Simulation summary

According to r²SCAN, Fe3Rh2Ir4 in C2/m has a log moment slope with log volume of 0.76 and a hydrostatic bulk modulus of 263 GPa.
According to r²SCAN, Co2Ir in Immm has a reflectance (450 nm) of 61 %, a reflectance (550 nm) of 64 %, a reflectance (633 nm) of 65 % and a reflectance (650 nm) of 65 %.
At the r²SCAN level, SrLaPd10 in Pmmm shows an interband ε2 (0.5 eV) of 41, an interband ε2 (0.75 eV) of 32, an interband ε2 (1 eV) of 34, an interband ε2 (1.25 eV) of 38, an interband ε2 (1.5 eV) of 29 and an interband ε2 (2 eV) of 21.
At the HSE06 level, IrMnMgO₆ in No. 163 shows a sizes of the largest moments within atomic spheres (Mn) of 2.63 μB, a sizes of the largest moments within atomic spheres (Ir) of 1.06 μB and a sizes of the largest moments within atomic spheres (O) of 0.19 μB.
At the r²SCAN level, CrErB₄ in No. 55 shows an electrons per atom (filled shells, Er 5d) of 2.1, a band centre from the Fermi level (filled shells, Er 5d) of -4.15 eV, an electrons per atom (filled shells, Cr 3d) of 4.9, a band centre from the Fermi level (filled shells, Cr 3d) of -2.64 eV, an electrons per atom (filled shells, B 2p) of 2.5 and a band centre from the Fermi level (filled shells, B 2p) of -4.49 eV.
At the r²SCAN level, Au₂Ag₃Sc₄ in No. 164 shows an elastic constant (C11) of 156 GPa, an elastic constant (C12) of 94.0 GPa, an elastic constant (C13) of 57.4 GPa, an elastic constant (C33) of 126 GPa, an elastic constant (C44) of 8.6 GPa and an elastic constant (C14) of -2.0 GPa.
At the r²SCAN level, Li4CuPu3S8 in R-3m shows an electrons per atom (filled shells, Cu 3d) of 9.7, a band centre from the Fermi level (filled shells, Cu 3d) of -1.74 eV, an electrons per atom (filled shells, Pu 6d) of 2.3, an electrons per atom (filled shells, Pu 5f) of 5.1, a band centre from the Fermi level (filled shells, Pu 5f) of -1.43 eV and an electrons per atom (filled shells, S 3p) of 4.7.
At the HSE06 level, Sr2GaCmO5 in Fmmm shows a computed band gap of 4.60 eV.
According to r²SCAN, CaAu2Al in Pnma has a permittivity at 633 nm (ε1) of -4.1 and a permittivity at 633 nm (ε2) of 17.
According to r²SCAN, RuFeV₆ in No. 65 has a permittivity at 633 nm (ε1) of -5.3 and a permittivity at 633 nm (ε2) of 33.
At the r²SCAN level, AgPt₄Sr₂Ge₃ in No. 115 shows a states at Fermi level with spin-orbit coupling of 0.47 per eV per atom.
At the r²SCAN level, Al₂AgIr₂CrTi₂ in No. 115 shows a mean Bader basin volume (Ti) of 9.3 Å³, a mean Bader basin volume (Cr) of 13.4 Å³, a mean Bader basin volume (Ir) of 26.7 Å³, a mean Bader basin volume (Ag) of 17.6 Å³ and a mean Bader basin volume (Al) of 6.6 Å³.
According to r²SCAN, Ga₃Pd₂RhHf₃ in No. 174 has a plasma frequency of 3.14 eV, a rms Fermi velocity of 5.39 ×10⁵ m/s, a resistivity times mean free path of 28.1 ×10⁻¹⁶ Ω m², a lowest plasma frequency of 0.79 eV, a highest plasma frequency of 5.33 eV and a resistivity times mean free path along best axis of 9.88 ×10⁻¹⁶ Ω m².
At the r²SCAN level, Pt₄NiLa₂As₃ in No. 115 shows a net magnetic moment of 0.00 μB/atom.
According to r²SCAN+U, NaMoS₂O₈ in No. 147 has a site moments (Mo) of 1.79 μB.
At the r²SCAN level, Y2IrCu2 in C2/m shows a plasma frequency of 3.16 eV, a rms Fermi velocity of 3.92 ×10⁵ m/s, a resistivity times mean free path of 20.4 ×10⁻¹⁶ Ω m², a lowest plasma frequency of 2.58 eV, a highest plasma frequency of 3.77 eV and a resistivity times mean free path along best axis of 14.1 ×10⁻¹⁶ Ω m².
At the r²SCAN level, Rh₃MoMg₂ in No. 123 shows a volume of 14.6 Å³/atom.
At the r²SCAN level, Ca₇Ge₃N₂ in No. 65 shows a mean Bader basin volume (Ca) of 14.6 Å³, a mean Bader basin volume (Ge) of 41.8 Å³ and a mean Bader basin volume (N) of 19.4 Å³.
At the r²SCAN level, Ti₂PSe in No. 160 shows a width of hyperbolic range of 0.00 eV and a mean interband ε2 from 800 to 2500 nm of 28.
At the r²SCAN+rVV10 shifted to the HSE06 gap level, In₂PbI₈ in No. 12 shows a computed onset above band gap of 0.21 eV, an onset of direct absorption at 10 per μm of 3.59 eV, a direct absorption at 589 nm of 0.00 per μm and an efficiency of an ideal solar cell 0.5 μm thick by direct absorption of 6.3 %.
At the r²SCAN+U shifted to the HSE06 gap level, MnP₄O₁₂ in No. 15 shows a refractive index at long wavelengths of 1.83, an electronic permittivity of 3.35, a refractive index at 589 nm of 1.93, a birefringence at long wavelengths of 0.124, a birefringence at 589 nm of 0.181 and an onset of direct absorption at 1 per μm of 2.13 eV.
At the HSE06 level, potassium iron(III) pyrophosphate in No. 14 shows a computed band gap of 4.04 eV.
According to r²SCAN, Cu₅Sc₄Y in No. 123 has an absorption of a small sphere in water (400 to 700 nm) of 27 μm²/μm³ and an absorption of a small sphere in water (700 to 1350 nm) of 8.4 μm²/μm³.
At the r²SCAN level, Au₆Mg₈Sc in No. 148 shows an interband ε2 (0.5 eV) of 71, an interband ε2 (0.75 eV) of 37, an interband ε2 (1 eV) of 27, an interband ε2 (1.25 eV) of 29, an interband ε2 (1.5 eV) of 24 and an interband ε2 (2 eV) of 21.